{"formula": "bare monoclinic HfO2(-111)", "case": "I atom (bonded to 2 Hf of the surface) of reacted TiI4 (split into I3Ti (on Hf and O) and I (on Hf)), coverage 0.76 per nm²", "xc": "HSE06 ΔSCF on r2SCAN+rVV10 geometries", "remark": "its lab check passed, but had no case like this; other products may be lower", "core-level I 3d5/2 binding energy (from the vacuum level of the adsorbate-free surface, calibrated to one measured line) [eV]": 624.07}
{"formula": "bare, unpassivated NiSi(010) (space group No. 62, Pnma setting, b shortest)", "case": "I atom (bonded to Hf, and to Ni of the surface; one of 2 alike) of intact adsorbed HfI4, coverage 0.89 per nm²", "xc": "PBEsol ΔSCF on r2SCAN+rVV10 geometries", "remark": "its lab check passed, but had no case like this; the thin slab distorts; the surface is metastable, as it has a lower form; partly dissociated, with a bond stretched by over 18%; at best metastable, as a reacted form is lower", "core-level I 3d5/2 binding energy (from the Fermi level, calibrated to one measured line) [eV]": 619.39}